Calculated properties

At the PET-MAD-S 1.6 (machine-learned potential) level, PtCo₃Al₄ (P4/mmm, tetragonal) ([110] axis strained uniaxially by +0.75%) shows a strain energy E_s of 0.295 meV/atom and an axial stress under uniaxial loading (tensile positive) of 0.967 GPa.
At the PBEsol+SOC level, SnPo (F4̄3m, cubic) shows a V/N of 47.1 Å³/atom.